Calculated properties

compound, theory, remark, result
amorphous Si28.6Al12.3O26N33.1, r2SCAN+rVV10, a learned potential made the glass, density 2.929 g/cm³; Young's modulus 185 GPa; mean coordination of the cations 4.09; mean bond length 1.750 Å; formation energy -1.89 eV/atom
amorphous Nb14Ti8.7Ge5.6Si2.8O69, r2SCAN+rVV10, a learned potential made the glass, density 3.948 g/cm³; Young's modulus 74.7 GPa; mean coordination of the cations 5.16; mean bond length 1.889 Å; formation energy -2.77 eV/atom
amorphous Hf23.1Ti7.5Sc3.4O66.1, r2SCAN+rVV10, a learned potential made the glass, density 7.930 g/cm³; Young's modulus 149 GPa; mean coordination of the cations 6.33; mean bond length 2.078 Å; formation energy -3.65 eV/atom
amorphous Bi12Te88 oxide, r2SCAN+rVV10, a learned potential made the glass, density 5.992 g/cm³; Young's modulus 47.7 GPa; mean coordination of the cations 4.21; mean bond length 2.025 Å; formation energy -1.12 eV/atom
amorphous Ta75Ge19Bi6 oxide, r2SCAN+rVV10, a learned potential made the glass, density 6.777 g/cm³; Young's modulus 74.6 GPa; mean coordination of the cations 5.25; mean bond length 1.939 Å; formation energy -2.71 eV/atom
"zirconium-iridium-calcium glass (67 at.% Zr, 18 at.% Ir and 15 at.% Ca)", r2SCAN, a learned potential made the glass, density 7.170 g/cm³; mean coordination 12.1; mean bond length 3.200 Å; formation energy -0.215 eV/atom
amorphous Sn21.4Ga10.5Ge3.2O64.9, r2SCAN+rVV10, a learned potential made the glass, density 6.111 g/cm³; Young's modulus 125 GPa; mean coordination of the cations 5.45; mean bond length 2.008 Å; formation energy -1.80 eV/atom
amorphous Ta11Te20.5O68.5, r2SCAN+rVV10, a learned potential made the glass, density 6.178 g/cm³; Young's modulus 59.0 GPa; mean coordination of the cations 4.68; mean bond length 1.965 Å; formation energy -1.83 eV/atom
amorphous Zr30.5La3.4O66.1, r2SCAN+rVV10, a learned potential made the glass, density 5.651 g/cm³; Young's modulus 130 GPa; mean coordination of the cations 6.70; mean bond length 2.186 Å; formation energy -3.68 eV/atom
amorphous Sn17.2In9.9Ga9.5O63.4, r2SCAN+rVV10, a learned potential made the glass, density 6.371 g/cm³; Young's modulus 118 GPa; mean coordination of the cations 5.52; mean bond length 2.055 Å; formation energy -1.82 eV/atom
amorphous Ta19.7Ba6.6La3.3Si3.3O67.2, r2SCAN+rVV10, a learned potential made the glass, density 6.821 g/cm³; Young's modulus 74.9 GPa; mean coordination of the cations 6.30; mean bond length 2.250 Å; formation energy -3.20 eV/atom
amorphous Si35.6O50.9N13.5, r2SCAN+rVV10, a learned potential made the glass, density 2.327 g/cm³; Young's modulus 86.1 GPa; mean coordination of the cations 3.97; mean bond length 1.652 Å; formation energy -2.46 eV/atom
amorphous Hf26.3Ti7O66.7, r2SCAN+rVV10, a learned potential made the glass, density 8.375 g/cm³; Young's modulus 152 GPa; mean coordination of the cations 6.26; mean bond length 2.073 Å; formation energy -3.64 eV/atom
amorphous Ta15.8Ti6.4Nb2.1Te6.1O69.7, r2SCAN+rVV10, a learned potential made the glass, density 6.383 g/cm³; Young's modulus 85.9 GPa; mean coordination of the cations 5.27; mean bond length 1.949 Å; formation energy -2.72 eV/atom
amorphous Lu16.7Ta16.7O66.7, r2SCAN+rVV10, a learned potential made the glass, density 8.577 g/cm³; Young's modulus 114 GPa; mean coordination of the cations 6.14; mean bond length 2.115 Å; formation energy -3.40 eV/atom
"amorphous cobalt-silicon-boron (58 at.% Co, 18 at.% Si and 24 at.% B)", r2SCAN, a learned potential made the glass, density 7.276 g/cm³; mean coordination 11.5; mean bond length 2.366 Å; formation energy -0.123 eV/atom
amorphous Zr24.3Hf10.9O53.1N11.7, r2SCAN+rVV10, a learned potential made the glass, density 6.863 g/cm³; Young's modulus 157 GPa; mean coordination of the cations 6.35; mean bond length 2.141 Å; formation energy -3.29 eV/atom
amorphous Sn20.6Ga9.3Zn7.5O62.6, r2SCAN+rVV10, a learned potential made the glass, density 6.105 g/cm³; Young's modulus 117 GPa; mean coordination of the cations 5.25; mean bond length 2.017 Å; formation energy -1.77 eV/atom
amorphous Al52Si48 oxynitride with 47% N, r2SCAN+rVV10, a learned potential made the glass, density 2.948 g/cm³; Young's modulus 164 GPa; mean coordination of the cations 4.18; mean bond length 1.777 Å; formation energy -2.12 eV/atom
amorphous Si26.8B3.4Al2.4Ti1.7O65.7, r2SCAN+rVV10, a learned potential made the glass, density 2.320 g/cm³; Young's modulus 67.9 GPa; mean coordination of the cations 3.94; mean bond length 1.624 Å; formation energy -2.94 eV/atom
amorphous Si18.6Al11.5Li6.7Ba2.8O60.5, r2SCAN+rVV10, a learned potential made the glass, density 2.840 g/cm³; Young's modulus 74.9 GPa; mean coordination of the cations 4.32; mean bond length 1.886 Å; formation energy -3.02 eV/atom
"amorphous antimony-tellurium-selenium (12 at.% Sb, 58 at.% Te and 30 at.% Se)", r2SCAN+rVV10, a learned potential made the glass, density 5.500 g/cm³; Young's modulus 18.7 GPa; mean coordination 2.35; mean bond length 2.742 Å; formation energy 0.0433 eV/atom
amorphous In26.9Zn13.7Ga2.1O57.3, r2SCAN+rVV10, a learned potential made the glass, density 6.456 g/cm³; Young's modulus 104 GPa; mean coordination of the cations 5.06; mean bond length 2.100 Å; formation energy -1.72 eV/atom
amorphous Si49Al29Ca22 oxide, r2SCAN+rVV10, a learned potential made the glass, density 2.655 g/cm³; Young's modulus 80.3 GPa; mean coordination of the cations 4.54; mean bond length 1.900 Å; formation energy -3.15 eV/atom
amorphous Zr8.7Zn4.9Hf2.1Te19.2O65, r2SCAN+rVV10, a learned potential made the glass, density 5.563 g/cm³; Young's modulus 59.5 GPa; mean coordination of the cations 4.75; mean bond length 2.026 Å; formation energy -1.98 eV/atom
amorphous Si28.3Al6.7B4.3O35.8N24.9, r2SCAN+rVV10, a learned potential made the glass, density 2.642 g/cm³; Young's modulus 132 GPa; mean coordination of the cations 3.90; mean bond length 1.684 Å; formation energy -2.08 eV/atom
amorphous Al19.6Ba17.8Si8.2O35.9N18.5, r2SCAN+rVV10, a learned potential made the glass, density 4.216 g/cm³; Young's modulus 72.7 GPa; mean coordination of the cations 5.10; mean bond length 2.320 Å; formation energy -2.47 eV/atom
"amorphous germanium-antimony-sulfur (29 at.% Ge, 39 at.% Sb and 32 at.% S)", r2SCAN+rVV10, a learned potential made the glass, density 4.793 g/cm³; Young's modulus 34.4 GPa; mean coordination 3.05; mean bond length 2.576 Å; formation energy -0.0375 eV/atom
amorphous Ta75Al25 oxide, r2SCAN+rVV10, a learned potential made the glass, density 6.735 g/cm³; Young's modulus 97.5 GPa; mean coordination of the cations 5.35; mean bond length 1.929 Å; formation energy -3.05 eV/atom
amorphous Hf38.4O31.4N30.2, r2SCAN+rVV10, a learned potential made the glass, density 10.11 g/cm³; Young's modulus 167 GPa; mean coordination of the cations 5.89; mean bond length 2.135 Å; formation energy -2.72 eV/atom
amorphous Hf17.7Si15.7O66.7, r2SCAN+rVV10, a learned potential made the glass, density 5.896 g/cm³; Young's modulus 102 GPa; mean coordination of the cations 5.17; mean bond length 1.926 Å; formation energy -3.32 eV/atom
amorphous Zr21Si10.3Hf2O66.7, r2SCAN+rVV10, a learned potential made the glass, density 4.617 g/cm³; Young's modulus 101 GPa; mean coordination of the cations 5.55; mean bond length 2.016 Å; formation energy -3.41 eV/atom